DFT results

Crystal  Symmetry  Method  Formation enthalpy [eV per atom]
BaBe₄N₄Sr  P4/mbm, no. 127  r²SCAN+rVV10  -1.2